{"formula": "ScPoBr", "sg": "Pmmn", "xc": "rVV10", "remark": "without LO-TO splitting", "highest Γ-point phonon frequency [cm⁻¹]": 235}
{"formula": "KLiPdCl6", "sg": "P312", "xc": "GGA-PBEsol", "remark": "without LO-TO splitting", "highest Γ-point phonon frequency [cm⁻¹]": 350}
{"formula": "Ti4AlSiN2", "sg": "P-6m2", "xc": "PET-MAD-S 1.6 (machine-learned potential)", "remark": "without LO-TO splitting", "highest Γ-point phonon frequency [cm⁻¹]": 579}
{"formula": "HfZr2Rh3", "sg": "Immm", "xc": "PET-OMAD-S (machine-learned potential)", "remark": "without LO-TO splitting", "highest Γ-point phonon frequency [cm⁻¹]": 183}
{"formula": "In4AlP5", "sg": "I-4m2", "xc": "LDA", "remark": "without LO-TO splitting", "highest Γ-point phonon frequency [cm⁻¹]": 414}
{"formula": "YGaN2", "sg": "P3m1", "xc": "GGA-PBEsol", "remark": "without LO-TO splitting", "highest Γ-point phonon frequency [cm⁻¹]": 630}
{"formula": "Zr4SnC2Sb", "sg": "P-6m2", "xc": "GGA-PBEsol", "remark": "without LO-TO splitting", "highest Γ-point phonon frequency [cm⁻¹]": 562}
{"formula": "Hf3TaSe8", "sg": "P2/m", "xc": "rVV10", "remark": "without LO-TO splitting", "highest Γ-point phonon frequency [cm⁻¹]": 219}
{"formula": "V2PtSi2", "sg": "P4/mbm", "xc": "GGA-PBEsol", "remark": "without LO-TO splitting", "highest Γ-point phonon frequency [cm⁻¹]": 523}
{"formula": "ZrSn4S10", "sg": "C2/m", "xc": "rVV10", "remark": "without LO-TO splitting", "highest Γ-point phonon frequency [cm⁻¹]": 314}
{"formula": "Ti2NbIn", "sg": "Fm-3m", "xc": "GGA-PBEsol", "remark": "without LO-TO splitting", "highest Γ-point phonon frequency [cm⁻¹]": 245}
{"formula": "MgZnSi2O6", "sg": "C2/c", "xc": "GGA-PBEsol", "remark": "without LO-TO splitting", "highest Γ-point phonon frequency [cm⁻¹]": 1037}
{"formula": "GdLa2O3", "sg": "P-3m1", "xc": "SevenNet-l3i5 (machine-learned potential)", "remark": "without LO-TO splitting", "highest Γ-point phonon frequency [cm⁻¹]": 429}
{"formula": "BaLaBi", "sg": "I4/mmm", "xc": "MACE-MPA-0 (machine-learned potential)", "remark": "without LO-TO splitting", "highest Γ-point phonon frequency [cm⁻¹]": 84}
{"formula": "RbSbTe2", "sg": "R3m", "xc": "PET-MAD-S 1.6 (machine-learned potential)", "remark": "without LO-TO splitting", "highest Γ-point phonon frequency [cm⁻¹]": 145}
{"formula": "Ba2Cu2HfS5", "sg": "C2/m", "xc": "PET-MAD-S 1.6 (machine-learned potential)", "remark": "without LO-TO splitting", "highest Γ-point phonon frequency [cm⁻¹]": 326}
{"formula": "Sc3Rh2Al", "sg": "P4/mmm", "xc": "PET-OMAD-S (machine-learned potential)", "remark": "without LO-TO splitting", "highest Γ-point phonon frequency [cm⁻¹]": 303}
{"formula": "MnCo5Ga6", "sg": "Immm", "xc": "MACE-MPA-0 (machine-learned potential)", "remark": "without LO-TO splitting", "highest Γ-point phonon frequency [cm⁻¹]": 258}
{"formula": "Ge2PtS2Te2", "sg": "C2/m", "xc": "rVV10", "remark": "without LO-TO splitting", "highest Γ-point phonon frequency [cm⁻¹]": 312}
{"formula": "PtAg3", "sg": "R-3m", "xc": "GGA-PBEsol", "remark": "without LO-TO splitting", "highest Γ-point phonon frequency [cm⁻¹]": 185}
{"formula": "Y2ScGaN4", "sg": "C2/m", "xc": "MACE-MPA-0+D3(BJ) (machine-learned potential)", "remark": "without LO-TO splitting", "highest Γ-point phonon frequency [cm⁻¹]": 600}
{"formula": "Fe4Co3PtNi2", "sg": "P4mm", "xc": "GGA-PBEsol", "remark": "without LO-TO splitting", "highest Γ-point phonon frequency [cm⁻¹]": 285}
{"formula": "V4NiGa", "sg": "Cmmm", "xc": "SevenNet-0 (machine-learned potential)", "remark": "without LO-TO splitting", "highest Γ-point phonon frequency [cm⁻¹]": 236}
{"formula": "SrMgZn2", "sg": "R-3m", "xc": "MACE-MPA-0 (machine-learned potential)", "remark": "without LO-TO splitting", "highest Γ-point phonon frequency [cm⁻¹]": 241}